{"compound": "Al₂Lu", "space_group": "Fd3̄m", "system": "interstitial N atom (Nᵢ)", "method": "RPBE + defect scattering theory", "remark": "not checked against measurements", "residual resistivity per atomic percent in the dilute limit [μΩ cm per at.%]": 23.5}
{"compound": "fluorinated β-Ga2O3(010), with 11.6 F per nm²", "system": "reaction Ga* + 3 F* + HCOOH(g) → Ga vacancy + GaF2(HCOO)(g) + HF(g) at a top Ga atom (originally bonded to 3 F and 2 O), 1.37 nm² cell", "method": "r²SCAN+rVV10", "remark": "this method missed its lab check on which materials etch; the surface is metastable, as it has a lower form", "overall reaction energy per removed atom [eV]": 4.50}
{"compound": "SiO₂/4H-SiC (polar faces, model 4)", "system": "C atom (bonded to 3 Si at 1.79 to 1.80 Å; 2.0 Å from the defect's centre; 5.9 Å into the 4H-SiC from the interface at the C face (000-1) of 4H-SiC) at a Si vacancy (charge -2; spin moment 2 μB; 3.9 Å into the 4H-SiC from the interface at the C face (000-1) of 4H-SiC) in a stack", "method": "HSE06 ΔSCF", "remark": "atoms' shifts narrowly missed their lab check; one small model of the interface; the mean of any spin-split line", "ΔE_B(C 1s) relative to the same atom in the defect-free system [eV]": -2.61}
{"compound": "a-In–Ga–Zn–O with cation ratio In:Ga:Zn = 1:2:1", "system": "O atom (neighbours Ga at 1.84 Å (which has 3 O), Zn at 1.91 Å (4 O), Zn at 1.92 Å (4 O); 3.19 Å from the defect) at an O vacancy (charge +1; the missing O was bonded to 1 In and 2 Ga; nearest metals Ga at 1.7 Å, In at 2.7 Å, Ga at 2.9 Å, Ga at 3.0 Å and Zn at 3.1 Å)", "method": "LAK on r²SCAN geometries", "remark": "not checked against measurements; a learned potential made the glass; this form is never the stable one in HSE06", "one-third of the trace of the ¹⁷O hyperfine tensor [MHz]": -46.9, "principal ¹⁷O HFCC (smallest in magnitude) [MHz]": -36.7, "principal ¹⁷O hyperfine coupling constant of intermediate magnitude [MHz]": -36.9, "¹⁷O hyperfine tensor eigenvalue of greatest magnitude [MHz]": -67.0}
{"compound": "polar orthorhombic (Pca21) HfO2 with Gd on 6.25% of the cation sites and compensating vacancies on 1.56% of the O sites", "system": "(111) film at -1% biaxial strain, one quasi-random Hf30Gd2O63 cell, single domain, axis 1 the long one and 3 along the polarization as counted from fluorite", "method": "LDA", "remark": "not checked against measurements", "piezoelectric constant e33 [C/m2]": -1.59, "piezoelectric constant e31 [C/m2]": -0.91, "piezoelectric constant e32 [C/m2]": -1.37, "piezoelectric constant e15 [C/m2]": -0.08, "piezoelectric constant e24 [C/m2]": 0.72}
{"compound": "Li₂MgTl", "space_group": "Fm3̄m", "system": "r²SCAN geometry", "method": "HSE06", "v_F (Fermi-surface average) [×10⁵ m/s]": 11.6}
{"compound": "gaseous PH2(SH)", "system": "name: (sulfanyl)phosphine", "method": "binary-encounter-Bethe (BEB) theory on Hartree-Fock orbitals with an ωB97M-V threshold", "remark": "not checked against measurements", "total electron-impact ionization cross section at 70 eV [Å²]": 8.51, "total electron-impact ionization cross section at 100 eV [Å²]": 7.90, "total electron-impact ionization cross section at 200 eV [Å²]": 5.84, "total electron-impact ionization cross section at 500 eV [Å²]": 3.24, "total electron-impact ionization cross section at 1000 eV [Å²]": 1.91}
{"compound": "clean TiO₂(110) (rutile)", "system": "reaction Ti* + CH3COOH(g) → Ti(CH3COO)* + H* (on O) at a top Ti atom (originally bonded to 5 O), surface unit cell of 1.15 nm²", "method": "RPBE//r²SCAN+rVV10", "remark": "not checked against measurements; sensitive to the slab's thickness", "reaction energy of ligand uptake [eV]": -0.83}
{"compound": "amorphous sp²-bonded BN", "system": "one Ne atom, at one cell's lowest site, centred 2.9 Å from the nearest atom of the undisturbed glass, closest contact Ne to B 2.93 Å", "method": "PBE0-D3(BJ) on r²SCAN+rVV10 geometries", "remark": "not checked against measurements; the glass is a bond-switching model; bonds of the glass change; counted from a lower form of the glass", "energy of solution from the gas phase (negative if energetically favourable) [eV]": -0.05}
{"compound": "neutral Co atom interacting with a neutral Hf atom in vacuum", "system": "lowest electronic state found, classical scattering, repulsive part of the potential, Hf projectile on a stationary Co target, lab-frame energy", "method": "scalar-relativistic r²SCAN", "remark": "not checked against measurements", "nuclear stopping power per unit atomic number density at 403 eV [eV Å²]": 574, "nuclear stopping power per unit atomic number density at 1209 eV [eV Å²]": 1150, "nuclear stopping power per unit atomic number density at 4029 eV [eV Å²]": 2290, "nuclear stopping power per unit atomic number density at 12086 eV [eV Å²]": 3840}
{"compound": "α-quartz SiO₂", "space_group": "P3₂21", "system": "P–Mg complex (P_Si–Mg_Si), q = 0, S = 1/2, approximately C1 symmetry", "method": "PBEsol on HSE06 geometries", "remark": "HSE06, which gave the structure, may spread the hole too far", "integrated spin density summed over all Mg sites [electrons]": -0.01, "integrated spin density summed over all O sites [electrons]": 1.01, "integrated spin density summed over all P sites [electrons]": 0.00, "integrated spin density summed over all Si sites [electrons]": 0.00}
{"compound": "reaction Ru(tmm)(CO)2* → Ru(CO)2* + tmm* on Ru/Si-terminated CsCl-type RuSi(110)", "system": "tmm: trimethylenemethane", "method": "harmonic transition-state theory on r²SCAN+rVV10//rev-vdW-DF2", "remark": "the same calculation in rev-vdW-DF2 missed its lab check on barriers; close to its periodic image, so may depend on the cell's size", "200 °C forward rate constant, log10(k/s⁻¹)": -1.1, "300 °C forward rate constant, log10(k/s⁻¹)": 1.4, "400 °C forward rate constant, log10(k/s⁻¹)": 3.2, "common logarithm of the rate constant of the back reaction in s⁻¹ per site, at 300 °C and unit coverages": 2.2}